With EAM (force field), we obtain for Ta3AgAu (Fmm2) (Fmm2 order) (remark: doubtful: it relaxed to a cell whose proportions differ from the given one's by over 8%) a transverse speed of sound in a polycrystal of 1.710 km/s and an elastic Debye temperature of 217.9 K.
Calculations on tetragonal Zr₃B₂ (P4/mbm, No. 127) with HSE06 yield a formation energy of -0.47 eV per atom.